DFT results

Co2 supported on trimethylsilylated α-cristobalite SiO2(101) with OSiMe3 and OH surface densities of 2.4 and 2.4 nm⁻², respectively (minimum-energy piled-up or vertical arrangement) was studied in r2SCAN+rVV10 (remark: may include a change of the surface itself; an atom lies within the surface), where its shortest Co-Co bond length in the cluster equals 2.18 Å, its shortest adsorbate–O(surface) distance equals 2.05 Å, its net Bader charge of the cluster equals 0.19 e, its net spin magnetization of the cluster by Hirshfeld partitioning equals 4.0 μ_B and its adhesion energy relative to the free cluster frozen in its supported geometry (positive = bound) equals 1.32 eV.